First-principles data

crystal  symmetry  theory  result
cubic Fr2YInCl6  #225  HSE06  calculated band gap 4.0 eV
AgNi(SO4)2  P-1  r²SCAN+U  elastic constant (C45) 4.2 GPa; elastic constant (C46) 11.1 GPa; elastic constant (C56) 16.6 GPa
Ni2(SeO3)(SeO4)  Cm  r²SCAN+U+rVV10  field gradient Vzz (Ni) 2.13 ×10²¹ V/m²; field gradient's asymmetry (Ni) 0.49; quadrupole coupling size (Ni) 8.34 MHz; highest NQR line (Ni) 4.34 MHz
Y2AuZn7  P-4m2  r²SCAN  wavelength (dip in reflectance) 400 nm; reflectance (dip in reflectance) 37 %
YNbC2  Pnma  r²SCAN  mean Bader charge (Y) 1.85 e; mean Bader charge (Nb) 1.80 e; mean Bader charge (C) -1.83 e
Sc3VC4  Immm  r²SCAN  nearest neighbours (C–C) 1.46 Å; nearest neighbours (V–C) 2.14 Å; nearest neighbours (Sc–C) 2.35 Å
orthorhombic Y2MgIn3  #69  r²SCAN  electrons per atom (filled shells, Y 4d) 2.2; band centre from the Fermi level (filled shells, Y 4d) -1.72 eV; electrons per atom (filled shells, In 5s) 1.1; band centre from the Fermi level (filled shells, In 5s) -6.06 eV; electrons per atom (filled shells, In 5p) 2.5; band centre from the Fermi level (filled shells, In 5p) -2.51 eV
YNiAl  Pnma  r²SCAN  field gradient Vzz (Y) 5.68 ×10²¹ V/m²; field gradient's asymmetry (Y) 0.07; field gradient Vzz (Ni) 5.84 ×10²¹ V/m²; field gradient's asymmetry (Ni) 0.71; quadrupole coupling size (Ni) 22.9 MHz; highest NQR line (Ni) 12.3 MHz
Ba3Al2  Cmmm  r²SCAN  log moment slope with log volume 0.74; hydrostatic bulk modulus 17.6 GPa
orthorhombic KYZnSe3  #63  r²SCAN+rVV10  electron density of states mass 0.79 m_e; effective density of conduction states at 300 K 1.8e+19 per cm³; distance to the next conduction band 0.23 eV; hole mass 0.66 m_e; hole density of states mass 1.1 m_e; effective density of valence states at 300 K 3e+19 per cm³
tetragonal Pd2OCl2  #141  r²SCAN + spin-orbit coupling  valence spin splitting 0.00 meV; valence spin splitting coefficient α 0.00 eV Å; conduction spin splitting 0.00 meV; conduction spin splitting coefficient α 0.00 eV Å
orthorhombic Ba2InSbS5  #36  r²SCAN+rVV10  distance to the next valence band 0.30 eV
C12H8CdN2O4S  P-421m  r²SCAN+rVV10  nearest neighbours (H–C) 1.08 Å; nearest neighbours (C–C) 1.21 Å; nearest neighbours (N–C) 1.34 Å; nearest neighbours (O–S) 1.48 Å; nearest neighbours (Cd–O) 2.28 Å
YInCl4  C2/c  r²SCAN+rVV10 shifted to the HSE06 gap  refractive index at 589 nm (nearly perpendicular to the ab plane) 1.96; refractive index at 589 nm (along b) 1.97; refractive index at 589 nm (at 8° from a) 2.01
trigonal K3CePa2O9  #164  r²SCAN  states at Fermi level with spin-orbit coupling 0.28 per eV per atom
monoclinic Rh2Pt8Zn  #12  r²SCAN  nearest neighbours (Pt–Pt) 2.71 Å; nearest neighbours (Pt–Zn) 2.72 Å; nearest neighbours (Rh–Pt) 2.72 Å